| Compound | Case | Theory | Remark | Minimum Hf–O bond length [Å] | Length of the longest hafnium–oxygen bond [Å] | Minimum Hf–F bond length [Å] | Length of the longest hafnium–fluorine bond [Å] | Substrate–adsorbate bond distance d(Hf–O) [Å] |
|---|---|---|---|---|---|---|---|---|
| fluorinated monoclinic HfO2(-111) surface (18.3 F/nm²) | surface Hf atom (bonded to 3 O and 4 F, and to O of the adsorbate; 2.1 Å below the adsorbate-free surface's top heavy atom) beside intact adsorbed MeOH, surface coverage 0.76 nm⁻² | r2SCAN+rVV10 | the surface is metastable, as it has a lower form; a bond of the surface opens | 1.96 | 2.29 | 2.04 | 2.41 | 2.24 |